We ran LAK on Bi2 La3 Sb2 Y1 in Cmmm (remark: doubtful: it includes the strain energy of another functional's geometry) and found that its energy of mixing from La3YSb4 and La3YBi4 in the Cmmm structure is 6.110 meV/atom.